{"formula": "Hf4AlP", "sg": "I422", "case": "(101) surface", "xc": "r2SCAN+rVV10", "surface energy γ [J m⁻²]": 2.40}
{"formula": "(21-31)-oriented MnAs2O6 surface", "sg": "P-31m, trigonal", "xc": "r2SCAN+rVV10", "surface energy γ [J m⁻²]": 1.38}
{"formula": "(111)-oriented Mo6WNb3 surface", "sg": "P2_1/m, monoclinic", "xc": "r²SCAN", "surface energy γ [J m⁻²]": 3.22}
{"formula": "Mg3Rh4As", "sg": "Im-3m", "case": "(321) surface", "xc": "r²SCAN", "surface energy γ [J m⁻²]": 1.73}
{"formula": "Rb8Na16NbSb7Se32", "sg": "I-42m", "case": "(112) surface", "xc": "r²SCAN", "remark": "perhaps lowered by a distortion", "surface energy γ [J m⁻²]": 0.31}
{"formula": "(110)-oriented InCd2CuSe4 surface", "sg": "Cm, monoclinic", "xc": "r2SCAN+rVV10", "surface energy γ [J m⁻²]": 0.50}
{"formula": "ZrTa11Si24", "sg": "C2", "case": "(22-1) surface", "xc": "r²SCAN", "surface energy γ [J m⁻²]": 2.25}
{"formula": "(010)-oriented Au2PdTi surface", "sg": "Pmmn, orthorhombic", "xc": "r²SCAN", "surface energy γ [J m⁻²]": 1.54}
{"formula": "(001)-oriented GaZn2CuS4 surface", "sg": "Cm, monoclinic", "xc": "r²SCAN", "surface energy γ [J m⁻²]": 0.54}
{"formula": "(110)-oriented Au2CdGeTeSe3 surface", "sg": "Cm, monoclinic", "xc": "r2SCAN+rVV10", "remark": "perhaps lowered by a distortion", "surface energy γ [J m⁻²]": 0.33}
{"formula": "RbPrZnSe3", "sg": "Cmcm", "case": "(010) surface", "xc": "r²SCAN", "surface energy γ [J m⁻²]": 0.24}
{"formula": "(120)-oriented GaInCu2Te2Se2 surface", "sg": "C2, monoclinic", "xc": "r2SCAN+rVV10", "surface energy γ [J m⁻²]": 0.52}
{"formula": "(001)-oriented NiCu2O3 surface", "sg": "Pmmn, orthorhombic", "xc": "r²SCAN", "surface energy γ [J m⁻²]": 0.84}
{"formula": "Hf2N (dihafnium nitride)", "sg": "P4_2/mnm, tetragonal", "case": "(211) face", "xc": "PBEsol", "surface energy γ [J m⁻²]": 2.50}
{"formula": "(201)-oriented Zr8C2N3 surface", "sg": "C2/m, monoclinic", "xc": "r²SCAN", "surface energy γ [J m⁻²]": 2.17}
{"formula": "Ti3Cu3O", "sg": "Fd-3m", "case": "(100) surface", "xc": "r²SCAN", "surface energy γ [J m⁻²]": 2.10}
{"formula": "(5-4-13)-oriented AlFe8 surface", "sg": "R-3, rhombohedral", "xc": "r²SCAN", "surface energy γ [J m⁻²]": 2.57}
{"formula": "(10-12)-oriented Cr5Si surface", "sg": "P-3m1, trigonal", "case": "without spin polarization", "xc": "PBEsol", "surface energy γ [J m⁻²]": 3.37}
{"formula": "(0001)-oriented Ag4Mg6La surface", "sg": "P-6m2, hexagonal", "xc": "r²SCAN", "surface energy γ [J m⁻²]": 0.93}
{"formula": "(111)-oriented AlZn2Hf surface", "sg": "P4/mmm, tetragonal", "xc": "PBEsol", "surface energy γ [J m⁻²]": 1.95}
{"formula": "(11-20)-oriented ordered Sn0.9375Si0.0625S2 surface", "sg": "R-3m, rhombohedral", "xc": "r²SCAN", "surface energy γ [J m⁻²]": 0.42}
{"formula": "(10-4)-oriented Pd7Se2 surface", "sg": "P2_1/c, monoclinic", "xc": "r²SCAN", "surface energy γ [J m⁻²]": 0.93}
{"formula": "(10-3)-oriented Ta3ScN6 surface", "sg": "P2_1/m, monoclinic", "xc": "r²SCAN", "surface energy γ [J m⁻²]": 1.19}
{"formula": "(-121)-oriented Au4Pd7Ce surface", "sg": "P-1, triclinic", "xc": "r²SCAN", "surface energy γ [J m⁻²]": 1.12}
{"formula": "Mg2SnO4 (magnesium orthostannate)", "sg": "P4_122, tetragonal", "case": "(001) face", "xc": "r²SCAN", "remark": "may be polar", "surface energy γ [J m⁻²]": 2.03}
{"formula": "(110)-oriented GaHg12Cs12Sb11Se36 surface", "sg": "Cm, monoclinic", "xc": "r²SCAN", "remark": "perhaps lowered by a distortion", "surface energy γ [J m⁻²]": 0.21}
{"formula": "(310)-oriented Mg2BaO3 surface", "sg": "Cmc2_1, orthorhombic", "xc": "r²SCAN", "surface energy γ [J m⁻²]": 1.10}
{"formula": "(001)-oriented W8Sn7PtO32 surface", "sg": "C2, monoclinic", "xc": "r²SCAN", "surface energy γ [J m⁻²]": 0.33}
{"formula": "(112)-oriented FeSm2BaTe5 surface", "sg": "I4/mcm, tetragonal", "xc": "r²SCAN", "remark": "perhaps lowered by a distortion", "surface energy γ [J m⁻²]": 0.59}
{"formula": "(111)-oriented Cu3Ca2O5 surface", "sg": "Cmmm, orthorhombic", "xc": "r2SCAN+rVV10", "surface energy γ [J m⁻²]": 1.27}
{"formula": "(112)-oriented Au2Mg surface", "sg": "I4/mmm, tetragonal", "xc": "r²SCAN", "surface energy γ [J m⁻²]": 0.95}
{"formula": "(010)-oriented GaBi6Y17O36 surface", "sg": "P1, triclinic", "xc": "r²SCAN", "remark": "may be polar", "surface energy γ [J m⁻²]": 1.05}